Simulation summary

Crystal; Case; Functional; Remark; Result
β-phase Si3N4(0001) at coverages of 6.0 NH2 nm⁻² and 6.0 NH nm⁻²; "reaction N-SiHCl2* + H → N-SiCl2* + H2 (hydrogen abstraction by a radical; following N-H* + SiHCl3 → N-SiHCl2* + HCl; the grafted Si is bonded to one NH of the surface), cell area 1.50 nm²"; HSE06-D3(BJ)//r²SCAN+rVV10 with a ωB97M-V cluster correction; "not checked against measurements; no other adsorption site was searched"; pre-reaction adsorption energy (negative = energetically favorable) 0.02 eV
α-cristobalite SiO2(101) with 4.9 NH2 per 100 Å²; "etch step (*O)2SiF2 + H2O(g) → (*O)SiF2(OH) + *OH (H2O breaking the Si-O back bond; once the site has reacted with 1 HF), cell area 1.63 nm²"; HSE06-D3(BJ)//r²SCAN+rVV10; "not checked against measurements; the surface is metastable, as it has a lower form"; "energy of adsorption before reaction (negative = favourable) -0.45 eV; reaction energy from separated reactants to product 0.14 eV; E(product) − E(separated reactants) at the best site found -0.33 eV"
fluorinated m-HfO2(-111) with 18.3 F/nm²; ligand transfer F* + SiHCl(CH3)2 → H* + SiFCl(CH3)2, which hands H to a top Hf atom (originally bonded to 5 F and 3 O), 1.31 nm² supercell; RPBE//r²SCAN+rVV10; "not checked against measurements; the starting site has a lower form; the surface is metastable, as it has a lower form"; "adsorption energy of the reactant in the initial state, negative when bound 0.45 eV; energy change from the separated reactants to the products as adsorbed, desorption not included 1.18 eV; energy change of reaction at infinite separation of reactants and products, using the lowest-energy form of the surface found 0.01 eV"
otherwise Cl-covered Si(001)-2×1; reaction P(SiH3)3(g) → P(SiH3)2* + SiH3* (dissociative adsorption) at the two atoms of one dimer (bare Si and bare Si), 2.36 nm² cell; rev-vdW-DF2//r²SCAN+rVV10; not checked against measurements; "pre-reaction adsorption energy (negative = energetically favorable) -1.36 eV; reaction energy relative to the separated reactants -2.12 eV"
Ge(111) with one H bonded to every outermost Ge atom; etch step (*Ge)SiH2(OH) + H(g) → *Ge• + SiH3(OH)(g) (H• breaking the last Si-Ge back bond, from the Si side), 1.25 nm² supercell; rev-vdW-DF2//r²SCAN+rVV10; not checked against measurements; "adsorption energy of the reactant in the initial state, negative when bound -0.04 eV; energy change of reaction, separated reactants to products after desorption -1.30 eV; energy change from the separated reactants to the products as adsorbed, desorption not included -1.52 eV; E_des of the gaseous product 0.22 eV"
hydroxylated α-Al2O3(0001) with 15.3 bridging OH per nm²; reaction O-H* + Ta(OEt)5 → O-Ta(OEt)4* + EtOH (first ligand exchange), cell area 1.37 nm²; r²SCAN+rVV10; not checked against measurements; "pre-reaction adsorption energy (negative = energetically favorable) -2.12 eV; final-state energy with the by-product desorbed, referenced to the isolated reactants -0.48 eV; energy of reaction ΔEr at the most favourable site studied (reactants and products both separated) -1.34 eV; net energy change for adsorption plus surface reaction, starting from separated reactants and excluding product desorption -2.12 eV; gaseous product desorption energy 1.64 eV"
hydroxylated (111) surface of bixbyite-type In2O3, bearing 3.4 bridging OH groups per square nanometre; reaction O-H* + Ti(NMe2)4 → O-Ti(NMe2)3* + HNMe2 (first ligand exchange), 1.78 nm² supercell; HSE06-D3(BJ)//r²SCAN+rVV10; not checked against measurements; "ΔE_ads before reaction (negative if bound) -1.69 eV; energy of reaction from isolated reactants to isolated products, at the best site identified -2.26 eV"
amorphous HfF4; ligand transfer F* + BBr3 → Br* + BFBr2, which hands Br to a top Hf atom (originally bonded to 6 F), 1.39 nm² supercell; rev-vdW-DF2//r²SCAN+rVV10; "not checked against measurements; one site of one small amorphous model"; "adsorption energy of the reactant in the initial state, negative when bound -0.45 eV; energy change of reaction, separated reactants to products after desorption -0.44 eV; energy change from the separated reactants to the products as adsorbed, desorption not included -0.51 eV; E_des of the gaseous product 0.07 eV"